Computed values

Formula, Symmetry, Theory, Shear modulus of elasticity [GPa], E [GPa], ν, Density ρ [g/cm³], Modulus of hydrostatic compression [GPa], Universal anisotropic index
cubic La3GaI3 (lanthanum gallium iodide), I4_132, r2SCAN+rVV10, 18.3, 46.2, 0.26, 5.61, 32.1, 1.8
orthorhombic Y4CSe3, Cmmm, r2SCAN meta-GGA, 58.6, 144, 0.23, 5.65, 88.2, 0.40